Computed values

At the r²SCAN level, potassium chlorosulfate (KSO₃Cl) (Pnma) shows a mean net atomic charge of K from Bader analysis of 0.91 e, a mean net atomic charge of S from Bader analysis of 3.60 e, a mean net atomic charge of Cl from Bader analysis of -0.38 e and a mean net atomic charge of O from Bader analysis of -1.38 e.
According to r²SCAN, the yttrium copper gallium germanide YCu₂GaGe (P4/nmm) has a mean net atomic charge of Y from Bader analysis of 1.73 e, a mean net atomic charge of Cu from Bader analysis of -0.44 e, a mean net atomic charge of Ga from Bader analysis of -0.12 e and a mean net atomic charge of Ge from Bader analysis of -0.72 e.
At the r²SCAN+rVV10 level, the lanthanum yttrium antimonide LaYSb₂ (R3̄m) shows a mean net atomic charge of La from Bader analysis of 1.59 e, a mean net atomic charge of Y from Bader analysis of 1.75 e and a mean net atomic charge of Sb from Bader analysis of -1.67 e.
According to r²SCAN+U, Cr(Se₂O₅)(HSeO₃) (Pnma) has a mean net atomic charge of Cr from Bader analysis of 1.94 e, a mean net atomic charge of H from Bader analysis of 0.62 e, a mean net atomic charge of Se from Bader analysis of 2.10 e and a mean net atomic charge of O from Bader analysis of -1.11 e.
At the r²SCAN level, the barium nickel germanide BaNiGe (Pnma) shows a mean net atomic charge of Ba from Bader analysis of 1.23 e, a mean net atomic charge of Ni from Bader analysis of -0.44 e and a mean net atomic charge of Ge from Bader analysis of -0.79 e.
At the r²SCAN+rVV10 level, the barium palladium telluride BaPdTe (P6₃/mmc) shows a mean net atomic charge of Ba from Bader analysis of 1.34 e, a mean net atomic charge of Pd from Bader analysis of -0.56 e and a mean net atomic charge of Te from Bader analysis of -0.78 e.
According to r²SCAN, the Sc-Ti-Cu-Zn compound ScTiCuZn (F4̄3m) has a mean net atomic charge of Sc from Bader analysis of 1.48 e, a mean net atomic charge of Ti from Bader analysis of 1.05 e, a mean net atomic charge of Cu from Bader analysis of -1.32 e and a mean net atomic charge of Zn from Bader analysis of -1.20 e.
According to r²SCAN+rVV10, the nickel gallium telluride Ni₃GaTe₂ (P6₃/mmc) has a mean net atomic charge of Ni from Bader analysis of -0.10 e, a mean net atomic charge of Ga from Bader analysis of 0.42 e and a mean net atomic charge of Te from Bader analysis of -0.06 e.
At the r²SCAN level, the La-Sc-Pd-Ga compound La₂ScPd₄Ga₃ (P4̄m2) shows a mean net atomic charge of La from Bader analysis of 1.54 e, a mean net atomic charge of Sc from Bader analysis of 1.47 e, a mean net atomic charge of Pd from Bader analysis of -1.09 e and a mean net atomic charge of Ga from Bader analysis of -0.06 e.
At the r²SCAN level, the Hf-Mn compound Hf₂Mn (Cmcm) shows a mean net atomic charge of Hf from Bader analysis of 0.34 e and a mean net atomic charge of Mn from Bader analysis of -0.69 e.
According to r²SCAN, the Sc-Co-Pt compound Sc₃Co₂Pt (P4/mmm) has a mean net atomic charge of Sc from Bader analysis of 1.50 e, a mean net atomic charge of Co from Bader analysis of -1.41 e and a mean net atomic charge of Pt from Bader analysis of -1.69 e.
At the r²SCAN level, the Ni-Pt-Cu compound Ni₃Pt₂Cu (C2/m) shows a mean net atomic charge of Ni from Bader analysis of 0.24 e, a mean net atomic charge of Pt from Bader analysis of -0.52 e and a mean net atomic charge of Cu from Bader analysis of 0.33 e.
At the r²SCAN level, Pd5In2Sb (I4/mmm) shows a mean net atomic charge of Pd from Bader analysis of -0.36 e, a mean net atomic charge of In from Bader analysis of 0.70 e and a mean net atomic charge of Sb from Bader analysis of 0.41 e.
At the r²SCAN+rVV10 level, BrF₄·2HF (Pc) shows a mean net atomic charge of H from Bader analysis of 0.76 e, a mean net atomic charge of Br from Bader analysis of 2.00 e and a mean net atomic charge of F from Bader analysis of -0.59 e.
According to r²SCAN, the Co-Ga-Al compound CoGa₂Al₆ (Immm) has a mean net atomic charge of Co from Bader analysis of -4.42 e, a mean net atomic charge of Ga from Bader analysis of -2.45 e and a mean net atomic charge of Al from Bader analysis of 1.56 e.
At the r²SCAN+rVV10 level, C₁₇H₁₄CuN₃S (P1̄) shows a mean net atomic charge of N from Bader analysis of -1.26 e, a mean net atomic charge of H from Bader analysis of 0.06 e, a mean net atomic charge of Cu from Bader analysis of 0.73 e, a mean net atomic charge of C from Bader analysis of 0.13 e and a mean net atomic charge of S from Bader analysis of 0.13 e.
At the r²SCAN level, the Y-Ag-Al compound Y₄Ag₃Al (P4/mmm) shows a mean net atomic charge of Y from Bader analysis of 1.54 e, a mean net atomic charge of Ag from Bader analysis of -1.57 e and a mean net atomic charge of Al from Bader analysis of -1.47 e.
According to r²SCAN, the Ti-Pd-Al compound TiPd₈Al₂ (Immm) has a mean net atomic charge of Ti from Bader analysis of 1.58 e, a mean net atomic charge of Pd from Bader analysis of -0.68 e and a mean net atomic charge of Al from Bader analysis of 1.91 e.
According to r²SCAN+rVV10, the Ba-Sr-Pt compound BaSr₂Pt (Cmcm) has a mean net atomic charge of Ba from Bader analysis of 0.74 e, a mean net atomic charge of Sr from Bader analysis of 0.81 e and a mean net atomic charge of Pt from Bader analysis of -2.37 e.
According to r²SCAN+rVV10, Fe2TaS3 (P21/m) has a mean net atomic charge of Fe from Bader analysis of 0.57 e, a mean net atomic charge of Ta from Bader analysis of 1.67 e and a mean net atomic charge of S from Bader analysis of -0.93 e.
At the r²SCAN level, the vanadium gallium silicide V₅Ga₂Si (I4/mcm) shows a mean net atomic charge of V from Bader analysis of 0.67 e, a mean net atomic charge of Ga from Bader analysis of -0.95 e and a mean net atomic charge of Si from Bader analysis of -1.46 e.
According to r²SCAN+rVV10, the tantalum selenide TaSe₅ (Cmcm) has a mean net atomic charge of Ta from Bader analysis of 1.76 e and a mean net atomic charge of Se from Bader analysis of -0.35 e.
At the r²SCAN+U level, the cesium barium manganese oxide CsBaMnO₄ (Pnma) shows a mean net atomic charge of Cs from Bader analysis of 0.84 e, a mean net atomic charge of Ba from Bader analysis of 1.65 e, a mean net atomic charge of Mn from Bader analysis of 1.93 e and a mean net atomic charge of O from Bader analysis of -1.11 e.
According to r²SCAN+rVV10, LaPuNI₂Br (C2/m) has a mean net atomic charge of La from Bader analysis of 1.90 e, a mean net atomic charge of Pu from Bader analysis of 1.75 e, a mean net atomic charge of N from Bader analysis of -1.69 e, a mean net atomic charge of I from Bader analysis of -0.63 e and a mean net atomic charge of Br from Bader analysis of -0.69 e.